Q: What does a learned potential, in random cells that it relaxed and DFT didn't give for Mg2PdPt (I4/mmm) (pair: Pd Pt)?
A: The ordering energy from a machine-learning potential, with cells relaxed by the potential rather than by DFT is 11 meV atom⁻¹.